Formula	Symmetry	Case	Functional	Remark	Result
H-decorated Σ27 (115)[1$\bar{1}$0] STGB in face-centered cubic Cu	-	interstitial, 3.01 solute atoms/nm²	r²SCAN + Landauer transport	this method missed its lab check on pure metals' clean boundaries; may depend on the cell's size; may not be converged	added area-specific resistance vs. the undoped boundary 0.103 fΩ m²; resistance-area product 0.225 fΩ m²; R̄ 20.2 %; Landauer conductance per unit area 0.9011 ×10¹⁵ S/m²
α-quartz silicon dioxide	-	defect pair of phosphorus incorporated on the silicon sublattice and hafnium incorporated on the silicon sublattice, charge 0, spin 1/2, about C1 symmetry, nucleus: Hf with 5 O at 1.91 to 2.82 Å, part of the defect, 3.17 Å from the atom with the most spin	r²SCAN on HSE06 geometries	this charge is never the stable one	net spin within the atom's Voronoi cell 0.002 electrons
otherwise clean Si(111)-2×2 with adatoms	-	band of the Ge-H stretch of GeH bonded to three Si (one mode per cell) at the reacting site before the step Cl* + H* → HCl(g) (at an adatom and the nearest rest atom (Si-Cl and Ge-H)), in-plane cell area of 1.5 nm²	DFT (PBEsol)	not checked against measurements	IR intensity per cell with the field normal to the surface 8.6 km/mol
β-silicon carbide	-	defect pair of a carbon-on-silicon antisite defect and boron incorporated on the silicon sublattice, 3C polytype, charge +1, Cs symmetry, local vibrational mode: the highest of 6, mainly a stretch of C-C	PBEsol at r²SCAN's lattice	the structure may be metastable in r2SCAN	harmonic wavenumber 1018 cm-1
Si(CH$_{3}$)(OH)$_{2}$–OSi(OH)$_{3}$ + H$_{2}$PO$_{4}$⁻(aq) (Si–O cleavage, low-k SiCOH cluster model)	-	3 added explicit waters, c(etchant) = 1 mol/L, along the associative path	ωB97M-V/SMD//B3LYP-D4	this method missed its lab check	gas-phase electronic contribution to ΔG‡ at 25 °C 127.9 kJ/mol; continuum solvation component of the Gibbs free energy barrier at 25 °C -38.7 kJ/mol; vibrational zero-point term in the activation Gibbs energy at T = 25 °C -9.0 kJ/mol; thermal enthalpy contribution to the Gibbs free energy of activation at 25 °C -0.8 kJ/mol; entropy term (-TΔS) of the free energy barrier at 25 °C 2.5 kJ/mol
near-interface oxygen vacancy in the Al$_{2}$O$_{3}$/As-terminated In$_{0.5}$Ga$_{0.5}$As(001) stack	-	depth 1.8 Å into a-Al$_{2}$O$_{3}$ above interface 1, the upper In$_{0.5}$Ga$_{0.5}$As(001) face with As termination, bonded to 4 Al	TASK	one site in one model; one charge is only metastable; the carrier is trapped on other atoms nearby; the same calculation in HSE06 missed its lab check	trap energy E$_{T}$ − E$_{V}$ for the +1/0 transition, with respect to the In$_{0.5}$Ga$_{0.5}$As valence band -0.32 eV
scandium-doped HfO$_{2}$ in the polar Pca2_1 phase, Sc on 12.5% of cation sites with compensating V_O on 3.12% of O sites	-	Hf$_{28}$Sc$_{4}$O$_{62}$ SQS (one configuration), (111) film strained biaxially by -2%, collective polarization reversal, anions crossing the cation planes, Pbcm-mediated	HSE06 on r²SCAN+rVV10 geometries	not checked against measurements; includes an atom's hop to another site	polarization switching barrier 189.6 meV per formula unit
strontium-doped Hf$_{0.5}$Zr$_{0.5}$O$_{2}$ in the polar Pca2_1 phase, Sr on 6.25% of cation sites with compensating V_O on 3.12% of O sites	-	film orientation (001), 0% biaxial strain, single quasi-random Hf$_{15}$Zr$_{15}$Sr$_{2}$O$_{62}$ supercell, lowest unconstrained path located for switching 32 formula units	HSE06 on r²SCAN+rVV10 geometries	not checked against measurements	polarization switching barrier 35.1 meV per formula unit
bixbyite In$_{2}$O$_{3}$ exposing an adsorbate-free (111) plane	-	surface In atom (bonded to 5 O, and to F of the adsorbate; 0.8 Å below the adsorbate-free surface's top heavy atom; one of 2 alike) beside reacted HF (split into F (on In) and H (on O)), surface coverage 0.56 nm⁻²	r²SCAN ΔSCF on r²SCAN+rVV10 geometries	its lab check passed, but had no case like this; other products may be lower	ΔE$_{B}$(In 3d5/2) relative to the substrate line 0.21 eV; In 3d5/2 BE shift from the substrate line (initial-state part only) -0.04 eV; relaxation contribution to the In 3d5/2 chemical shift with respect to the substrate peak 0.25 eV
aluminum arsenide (AlAs)	-	defect pair of interstitial hydrogen and oxygen incorporated on the arsenic sublattice, charge +2, Cs symmetry, atom: the defect's O, with 1 H and 2 Al as neighbours	DFT (r2SCAN)	-	largest eigenvalue of the on-site force-constant matrix (all other atoms held fixed) 46.4 eV/Å²; second-largest eigenvalue of the single-atom Hessian (all other atoms frozen) 12.9 eV/Å²; on-site force constant along the softest direction (all other atoms fixed) 5.31 eV/Å²
Ti$_{3}$AlC(001)–amorphous HfO$_{2}$–Ti$_{3}$AlC(001) junction	-	C atom (bonded to 5 Ti at 2.04 to 2.10 Å; 2.1 Å from the defect's centre; 1.9 Å into the electrode from the electrode's outer plane) at a Ti vacancy (in the electrode's outer plane) in a stack	LAK ΔSCF on r²SCAN geometries	atoms' shifts narrowly missed their lab check; one small model of the interface; the stack's own moments are left out	C 1s core-level shift (CLS) referenced to the same atom in the defect-free cell -0.40 eV
uncovered (111) face of platinum	-	surface Pt atom (bonded to 9 Pt, and to Si of the adsorbate; 0.1 Å above the adsorbate-free surface's top heavy atom) beside reacted Si2H6 (split into 2 × SiH (on Pt) and 4 × H (on Pt)), surface coverage 0.94 nm⁻²	r²SCAN on r²SCAN+rVV10 geometries	other products may be lower	ground-state Bader charge of Pt -0.51 e; Bader charge on Pt in the core-hole state, including the charge of the hole -0.38 e
amorphous Al2O3 on amorphous InGa3Zn2O8	-	O atom (bonded to 2 Al at 1.78 to 1.94 Å, 1 Zn at 1.99 Å and 1 Ga at 2.29 Å; 0.5 Å into the amorphous Al2O3 from the interface) in a stack	HSE06 ΔSCF	atoms' shifts narrowly missed their lab check; one small model of the interface	ΔBE(O 1s) vs. the amorphous Al$_{2}$O$_{3}$ interior mean 0.12 eV
dissociation of adsorbed (CH$_{3}$)$_{3}$CNH$_{2}$ into adsorbed CH$_{3}$C(CH$_{2}$)(CH$_{3}$)NH$_{2}$ and H on CH$_{2}$CHCH$_{2}$-precovered Mo(110) (2.7 CH$_{2}$CHCH$_{2}$ per nm²)	-	in-plane cell area 1.12 nm²	harmonic transition-state theory on rev-vdW-DF2	this method missed its lab check on clean surfaces' barriers; may be too fast, as any rise to the separated fragments isn't counted	log10 of the forward rate constant in s⁻¹ at 200 °C 7.0; log10 of the forward rate constant in s⁻¹ at 300 °C 7.9; log10 of the forward rate constant in s⁻¹ at 400 °C 8.6
AlN(0001), with NH2 on three in four of the top Al atoms and NH3 on the rest	-	F atom (in HF; bonded to H; accepting 2 H bonds from N, donating an H bond to N) of reacted ClF3 (split into ClF2 (with no bond to the surface) and F (on H)), coverage 1.00 per nm²	PBEsol ΔSCF on r²SCAN+rVV10 geometries	not checked against measurements; the slab has an unscreened polarization field; other products may be lower	F 1s CLS relative to gas-phase ClF$_{3}$ (F bonded to Cl, averaged over 3 atoms) -5.59 eV
tetragonal rutile stannic oxide	-	yttrium incorporated on the tin sublattice, charge 0, spin 1/2, about Cs symmetry, nucleus: Sn with 6 O at 2.06 to 2.08 Å, 4.74 Å from the atom with the most spin, mean of 2 alike	r²SCAN on HSE06 geometries	the isotropic part lacks core polarization	isotropic ¹¹⁹Sn hyperfine coupling constant A$_{iso}$ 31.7 MHz; anisotropic part (A∥ − a)/2 of the ¹¹⁹Sn hyperfine interaction -0.45 MHz
nonpolar orthorhombic Pbcn polymorph of HfO$_{2}$ at an Gd cation fraction of 6.25% and a compensating O-vacancy site fraction of 1.56%	-	in-plane cell vectors of the polar phase's (001) plane scaled by -2% biaxial strain, own orientation of lowest energy, one special quasi-random Hf$_{30}$Gd$_{2}$O$_{63}$ cell	r²SCAN+rVV10	-	average volume per cation 36.00 Å³; σ$_{∥}$ (mean in-plane stress, tensile positive) -3.2 GPa
an O vacancy near the interface of Al2O3 on In-terminated InAs(001)	-	3.2 Å into the amorphous Al2O3 from interface 2, the lower cation-terminated (001) face of InAs against Al2O3, at a site bonded to 3 Al, Fermi level at the VBM of InAs, against O2 molecules	HISS	one site in one model; includes a wider rearrangement of the stack; a nearby site is lower; a lower state of another sort isn't counted; a lower structure may be missing; not checked against measurements	E$_{form}$(q = +2) 1.79 eV
theta-aluminum oxide	-	defect pair of a vacant oxygen site and magnesium incorporated on the aluminum sublattice, lowest-energy structure taken separately for each charge	DD-r²SCAN	not checked against measurements	P$_{min}$ (q = +1, E$_{F}$ at VBM), lowest principal value of the elastic dipole tensor P$_{ij}$ (P > 0 for expansion) 3.5 eV; median eigenvalue of P$_{ij}$ for q = +1 and E$_{F}$ = E$_{v}$ (positive = lattice expansion) 4.7 eV; highest principal component of the elastic dipole tensor, P$_{max}$ (charge state +1, Fermi level at the valence band maximum, positive for expansion of the host) 13.8 eV
HZO (HfZrO$_{4}$)	Pc, #7	oxygen divacancy, first O site with 2 Hf and 2 Zr neighbours (average 2.19 Å), second O site with 2 Hf and 2 Zr neighbours (average 2.19 Å), total moment 1 μB in the +1 charge state and 0 μB in the 0 state, +1 state in a metastable structure	HISS	such values missed their lab check	classical (Franck-Condon) emission energy for radiative electron capture at charge +1 1.09 eV; vertical defect-to-conduction-band transition energy, initial charge 0 2.75 eV
(0001)-oriented β-Si$_{3}$N$_{4}$ with 6.0 NH$_{2}$ and 6.0 NH surface species per nm²	-	band of the symmetric N-H stretch of weakly hydrogen-bonded NH2 bonded to Si (2 modes per cell) at the reacting site after the step Ru(dmbd)(CO)3 → Ru(dmbd)(CO)2* + CO (dmbd = 2,3-dimethylbutadiene), in-plane cell area of 1.5 nm²	rev-vdW-DF2	not checked against measurements; the product may have lower forms	IR intensity per cell with the field normal to the surface 15 km/mol
otherwise unpassivated GaN(10$\bar{1}$0) surface	-	reaction CH3* + H* → CH4(g) (recombinative desorption) at two top atoms that face each other across a trough (Ga-CH3 and N-H), A = 1.32 nm² per surface cell	RPBE//r²SCAN+rVV10	r2SCAN+rVV10 missed its lab check on barriers	activation energy 1.51 eV; reverse activation energy from the adsorbed products 0.82 eV
amorphous In-Ga-Zn-O (In:Ga:Zn = 5:1:3)	-	In atom (bonded to 5 O; to 6 O without the defect; 3.12 Å from the defect) at interstitial H (charge -1; as a hydroxyl; nearest metals In at 2.5 Å, In at 2.6 Å, In at 2.6 Å, Ga at 2.7 Å and Zn at 3.0 Å)	LAK on r²SCAN geometries	such values missed their lab check, which had only other elements; a learned potential made the glass; it may ionize in a larger cell; metals trap two of the electrons, and in HSE06 such forms are almost never as stable as charge +1; the sign means little, as η is near 1	C_Q (e²qQ/h) of ¹¹⁵In -194 MHz
surface reaction Al(N(CH$_{3}$)$_{2}$)F(ads) → Al(N(CH$_{3}$)$_{2}$)(ads) + F(ads) on Ni$_{2}$Al$_{3}$(10$\bar{1}$1) with Al termination	-	-	harmonic transition-state theory on optB88-vdW//rev-vdW-DF2	the same calculation in rev-vdW-DF2 missed its lab check on barriers	log10 of the forward rate constant in s⁻¹ at 200 °C 5.4; log10 of the forward rate constant in s⁻¹ at 300 °C 6.6; log10 of the forward rate constant in s⁻¹ at 400 °C 7.4; log₁₀(k_−1/s⁻¹), reverse step, per site with θ = 1 for each reacting adsorbate, T = 300 °C 7.6